| Compound | Space group | Functional | V/N [Å³/atom] |
|---|---|---|---|
| ZrW2TaSi8 | C222 | DFT (r2SCAN) | 14.6 |
| rhombohedral Mg2ZrGeO6 | R3 | DFT (PBE) | 10.9 |